Formula  Symmetry  Functional  Calculated band gap [eV]
TaSn<sub>3</sub>S<sub>5</sub>Te<sub>2</sub>Se  Pm, no. 6  DFT-r2SCAN  0.0
CsRb<sub>2</sub>TeF  P4/mmm, no. 123  DFT-HSE06  3.0